{"formula": "intermetallic Ca₃In₂Sn", "sg": "Cmmm", "xc": "r²SCAN+rVV10", "computed VBM–CBM gap [eV]": 0.00}
{"formula": "Cd₄SeTe₃", "sg": "I-42m", "xc": "HISS+SOC", "volume per atom [Å3/atom]": 33.1}
{"formula": "BaCa₃Se₄ (barium calcium selenide)", "sg": "P4/mmm", "xc": "PET-MAD-S 1.6 (machine-learned potential)", "Hill-averaged shear modulus G_H [GPa]": 30.80, "Hill-averaged Young's modulus [GPa]": 75.94, "elastic tensor component C11 [GPa]": 84.63, "elastic tensor component C12 [GPa]": 37.39, "elastic tensor component C13 [GPa]": 18.61, "elastic tensor component C33 [GPa]": 107.9}
{"formula": "NaGdSe2", "sg": "R-3m", "case": "-2.4% biaxial strain in the (0001) plane", "xc": "PBEsol", "volume per atom [Å3/atom]": 24.7}
{"formula": "AgHgPSe₄", "sg": "Pc", "xc": "r2SCAN", "volume per atom [Å3/atom]": 25.5}
{"formula": "intermetallic Sc₂HfCu₂", "sg": "P-3m1", "xc": "HSE06", "computed VBM–CBM gap [eV]": 0.00}
{"formula": "intermetallic LaTi₂PdRh", "sg": "Fmm2", "xc": "TPSS", "density of states within about 0.4 eV of the Fermi energy [states/eV per atom]": 0.911}
{"formula": "Al₃B₂As₅", "sg": "Imm2", "case": "on the lattice of Ga3B2As5", "xc": "TPSS", "computed E_g (direct) [eV]": 0.867}
{"formula": "half-Heusler LiAlGe", "xc": "PET-OMAD-S (machine-learned potential)", "bulk modulus B_0 [GPa]": 59}
{"formula": "fluorite-type AuIn₂", "case": "+0.75% uniaxial strain along [110]", "xc": "r2SCAN", "ρ [g/cc]": 9.959, "mean nearest-neighbour (NN) spacing [Å]": 2.845, "shortest Au nearest-neighbour distance [Å]": 2.845, "largest Au–ligand distance in the first coordination shell [Å]": 2.851, "⟨ε_⊥⟩ [%]": -0.334, "experiment": "unstrained AuIn2 (Fm-3m): density 10.3 g/cm³"}
{"formula": "PdPt2Bi2", "sg": "R-3m", "case": "+1% biaxial strain in the (0001) plane", "xc": "r²SCAN+SOC", "volume per atom [Å3/atom]": 21.6}
{"formula": "BaHfP₂O₈", "sg": "P-3m1", "xc": "r²SCAN+D3(BJ)", "E_f [eV per atom]": -3.12}